Simulation summary

When orthorhombic SnHg2SiAs4 (Fmm2) is calculated with r²SCAN, the lattice constant a is 8.288 Å, the lattice constant b is 8.288 Å, the lattice constant c is 12.26 Å, the density is 6.685 g/cm³, the mean distance to the nearest neighbour is 2.486 Å and the mean distance from Si to its 4 nearest neighbours is 2.391 Å.
We ran r²SCAN on Ru_Co (next to 8 Si) in tetragonal Co3MoSi5 (I-4m2) (1 out of 12) and found that its lattice constant a is 3.811 Å, its lattice constant c is 16.48 Å, its mean distance from the doped site to its 8 nearest neighbours is 2.420 Å and its change in volume per atom is 1.498 %.
We ran r²SCAN on Cu_Zn in rhombohedral PtZnSr3O6 (R-3c) (1 out of 4) and found that its lattice constant a is 9.601 Å, its lattice constant c is 11.26 Å, its mean distance from the doped site to its 6 nearest neighbours is 2.267 Å and its change in volume per atom is 0.296 %.
We ran GGA-PBEsol on Pd substituting for Rh in EuRhAl4Si2 (P4/mmm) (1 in 4) and found that its lattice constant a is 4.157 Å, its lattice constant c is 8.169 Å, its mean distance from the doped site to its 8 nearest neighbours is 2.528 Å and its change in volume per atom is 0.336 %.
We ran HSE on SrBF5 (Amm2) and found that its lattice constant a is 5.088 Å, its lattice constant b is 4.753 Å, its lattice constant c is 7.325 Å, its density is 3.627 g/cm³, its mean distance to the nearest neighbour is 1.703 Å and its mean distance from Sr to its 13 nearest neighbours is 2.824 Å.
We ran r2SCAN+rVV10 on Cr_Pt in trigonal PtSnNbS6 (P3m1) (1 out of 4) and found that its lattice constant a is 3.521 Å, its lattice constant c is 17.10 Å, its mean distance from the doped site to its 6 nearest neighbours is 2.401 Å and its change in volume per atom is -0.852 %.
We ran GGA-PBEsol on tetragonal NiPdFe2 (I4/mmm) and found that its lattice constant a is 3.617 Å and its lattice constant c is 7.344 Å.
When Pb_In in orthorhombic InAu2Mg3 (Pmc2_1) (1 out of 4) is calculated with r²SCAN, the lattice constant a is 4.438 Å, the lattice constant b is 8.521 Å, the lattice constant c is 6.330 Å, the mean distance from the doped site to its 13 nearest neighbours is 3.197 Å and the change in volume per atom is 1.642 %.
We ran GGA-PBEsol on RhCo4Ga5 (P4/mmm) and found that its lattice constant a is 2.885 Å, its lattice constant c is 14.25 Å, its density is 9.621 g/cm³, its mean distance to the nearest neighbour is 2.475 Å and its shortest distance between two atoms is 2.459 Å.
When Co_Cr in cubic Cr2Ti (Fd-3m) (x_Co = 6.25%) is calculated with r²SCAN, the lattice constant a is 6.809 Å, the mean distance from the doped site to its 6 nearest neighbours is 2.421 Å and the change in volume per atom is -0.608 %.
When tetragonal YCa3 (P4/nmm) is calculated with r²SCAN, the lattice constant a is 3.879 Å and the lattice constant c is 21.44 Å.
We ran GGA-PBEsol on Au_Cu (site 4 of 4) in rhombohedral CuCo (R3m) (x_Au = 25%) and found that its lattice constant a is 2.563 Å, its lattice constant c is 50.01 Å, its mean distance from the doped site to its 12 nearest neighbours is 2.667 Å and its change in volume per atom is 9.138 %.
When Al_Mo (site 2 of 2) in rhombohedral MoWS4 (R3m) (x_Al = 25%) is calculated with r2SCAN+D3(BJ) (remark: doubtful: the cells may differ in a second way, such as a distortion that only some of them made, so their differences needn't come from the stated change), the lattice constant a is 3.180 Å, the lattice constant c is 73.75 Å, the mean distance from the doped site to its 6 nearest neighbours is 2.364 Å and the change in volume per atom is 0.251 %.
When Mg substituting for Si in SiO2 (P6322) (1 in 12) is calculated with r²SCAN, the lattice constant a is 5.098 Å, the lattice constant c is 8.711 Å, the mean distance from the doped site to its 4 nearest neighbours is 1.914 Å and the change in volume per atom is 4.232 %.
When Si substituting for P in Ga6N3P2As (C222) (1 in 4) is calculated with r²SCAN, the lattice constant a is 5.082 Å, the lattice constant b is 14.76 Å, the lattice constant c is 5.031 Å, the mean distance from the doped site to its 4 nearest neighbours is 2.350 Å and the change in volume per atom is 0.886 %.
When cubic GaNi4Sc (F-43m) is calculated with r²SCAN, the lattice constant a is 6.702 Å.
When tetragonal Cu2O (P4_32_12) is calculated with r²SCAN, the lattice constant a is 3.709 Å, the lattice constant c is 11.15 Å, the density is 6.196 g/cm³, the mean distance to the nearest neighbour is 1.855 Å and the shortest distance between two atoms is 1.855 Å. When Cu2O (cuprite, Pn-3m) is measured, the density is 6.15 g/cm³ (298 K, calculated from X-ray cell).
We ran r²SCAN on Mo_Nb in tetragonal Pd6NbMg (P4/mmm) (1 out of 4) and found that its lattice constant a is 3.938 Å, its lattice constant c is 7.823 Å, its mean distance from the doped site to its 12 nearest neighbours is 2.739 Å and its change in volume per atom is -0.377 %.
We ran r²SCAN on orthorhombic Al3Co (Cmcm) and found that its lattice constant a is 2.895 Å, its lattice constant b is 9.287 Å and its lattice constant c is 8.060 Å.
When tetragonal CrMoTa4 (P4/mmm) is calculated with r²SCAN, the lattice constant a is 3.183 Å, the lattice constant c is 9.755 Å, the density is 14.65 g/cm³, the mean distance to the nearest neighbour is 2.724 Å and the shortest distance between two atoms is 2.697 Å.
We ran r2SCAN+D3(BJ) on P substituting for Te (site 2 of 4) in Hf3ZrSe4Te4 (P3m1) (1 in 12) and found that its lattice constant a is 3.834 Å, its lattice constant c is 26.06 Å, its mean distance from the doped site to its 3 nearest neighbours is 2.522 Å and its change in volume per atom is -0.913 %.
We ran r²SCAN on Si_As in tetragonal Cu2AsO4 (I4_1/amd) (1 out of 4) and found that its lattice constant a is 5.561 Å, its lattice constant c is 10.11 Å, its mean distance from the doped site to its 4 nearest neighbours is 1.645 Å and its change in volume per atom is -1.734 %.
We ran HSE on rhombohedral AgKF6 (R-3m) and found that its lattice constant a is 7.725 Å, its lattice constant c is 7.342 Å, its density is 3.426 g/cm³, its mean distance to the nearest neighbour is 2.014 Å and its shortest distance between two atoms is 1.880 Å.
When Ir_Co (next to 5 Co, 2 Nb and 6 Ti) in monoclinic Co6NbTi5 (C2/m) (1 out of 12) is calculated with r²SCAN, the lattice constant a is 7.742 Å, the lattice constant b is 11.75 Å, the lattice constant c is 4.072 Å, the mean distance from the doped site to its 13 nearest neighbours is 2.720 Å and the change in volume per atom is 1.577 %.
We ran r²SCAN on tetragonal AuSc5Mg4 (P4/mmm) and found that its lattice constant a is 3.544 Å and its lattice constant c is 17.73 Å.
When Ir_Rh (next to 12 Rh) in cubic CoRh7 (Fm-3m) (1 out of 28) is calculated with r²SCAN (remark: not the ground state), the lattice constant a is 7.564 Å, the mean distance from the doped site to its 12 nearest neighbours is 2.672 Å and the change in volume per atom is 0.115 %.
We ran r²SCAN on Bi_S in orthorhombic CdMgSSe (Pmc2_1) (1 out of 8) and found that its lattice constant a is 4.252 Å, its lattice constant b is 7.203 Å, its lattice constant c is 6.900 Å, its mean distance from the doped site to its 4 nearest neighbours is 2.844 Å and its change in volume per atom is 2.752 %.
We ran HSE on Rh substituting for Ge (site 2 of 2) in Ge3N4 (P31c) (1 in 12) and found that its lattice constant a is 8.287 Å, its lattice constant c is 5.923 Å, its mean distance from the doped site to its 4 nearest neighbours is 1.924 Å and its change in volume per atom is 1.473 %.
We ran r²SCAN on orthorhombic Bi4Hf4CdMg3 (Amm2) (remark: doubtful: the k-mesh, or the interpolation on it, may be too coarse) and found that its lattice constant a is 6.235 Å and its lattice constant b is 6.250 Å.
When monoclinic HfCu2S3 (P2_1/m) is calculated with r²SCAN, the lattice constant a is 6.151 Å, the lattice constant b is 3.673 Å, the lattice constant c is 10.10 Å, the density is 5.861 g/cm³, the mean distance to the nearest neighbour is 2.300 Å and the β of the conventional cell is 94.25 °.
We ran r²SCAN on rhombohedral Al4Pd3Ir (R3) and found that its lattice constant a is 6.911 Å and its lattice constant c is 8.297 Å.
When In_Ge in inverse Heusler CoMn2Ge (F-43m) (1 out of 8) is calculated with GGA-PBEsol (remark: doubtful), the lattice constant a is 5.682 Å, the mean distance from the doped site to its 8 nearest neighbours is 2.562 Å and the change in volume per atom is 1.863 %.